Computed values

crystal  symmetry  case  functional  remark  result
UAl₃  Pm-3m, no. 221  In_Al defect, 1 in 24  DFT-HSE06  not the ground state  density of states within about 0.4 eV of the Fermi level 0.388 states/eV per atom; spin polarisation near the Fermi level 12.30 %; net spin moment of the cell 24.33 μB; largest spin moment on one atom 2.439 μB
InSiS3  P-31m  -  HSE06+D3  -  shear modulus (Hill average) 15.80 GPa; Young's modulus (Hill average) 40.07 GPa; elastic constant C11 123.9 GPa; elastic constant C12 37.50 GPa; elastic constant C13 4.18 GPa; elastic constant C33 20.41 GPa
tetra-auricupride (AuCu)  -  Ti_Cu defect, 1 in 16  DFT-PBEsol  -  substitution energy -0.7 eV
La₂ZnIn  P4/mmm, no. 123  neutral In_Zn defect, 32-atom cell  vdW-DF3-opt1  -  density of states within about 0.4 eV of the Fermi level 0.902 states/eV per atom
Rb₈SeSTe₂  P2/m, no. 10  -  DFT-PBEsol  doubtful  hole mass (harmonic mean over directions) 2.390 m_e
SrZnGa2  Cmcm  -  BEEF-vdW  -  density of states within about 0.2 eV of the Fermi level 0.364 states/eV per atom
Sr₂PtH₄  I4/mmm, no. 139  neutral V_H defect (1-fold site), 35-atom cell  DFT-r2SCAN  -  net spin moment of the cell 1 μB; largest spin moment on one atom 0.098 μB
ScNiC₂(100) surface  P4/nmm, no. 129  6.7 Å film  r2SCAN+rVV10  -  surface energy 2.5 J/m²
Ta₂CoAl₃(10-10) surface  P6₃/mmc, no. 194  4.4 Å film  DFT-HSE06  -  work function 4.2 eV
CeO  Fm-3m  (001) surface, 9.8 Å film  DFT (LDA)  -  work function 1.5 eV
CdZn2Se3  Cc  (010) surface, 12.3 Å film  DFT-HSE06  -  calculated smallest direct gap 2.414 eV
Ba₃Sr  P-6m2, no. 187  Cs_Ba defect (next to 12 Ba), 1 in 27  WC  -  density of states within about 0.4 eV of the Fermi level 1.375 states/eV per atom